{"formula": "La4AgTe3", "sg": "P2/c", "xc": "hybrid DFT (HSE06)", "calculated band gap Eg [eV]": 0.0}
{"formula": "Ba2CuIrO6", "sg": "I4/m, tetragonal", "xc": "DFT (r2SCAN)", "total magnetic moment per atom [μB per atom]": 0.0}
{"formula": "CoNi3Si4", "sg": "Pm, monoclinic", "case": "(011)-oriented surface", "xc": "DFT (r2SCAN)", "remark": "on the first side of (011), with the saddle 0.24 eV below the gas", "DFT-r2SCAN reaction barrier for NH3 dissociation starting from the free molecule and clean surface [eV]": 0.00}
{"formula": "Li24CoNb7O32", "sg": "Cm, monoclinic", "xc": "DFT (r2SCAN)", "highest magnetic moment on any atom [μ_B]": 2.38, "magnetisation μ0M [T]": 0.00, "energy by which FM order is favored over the best competing order [meV per magnetic atom]": -1}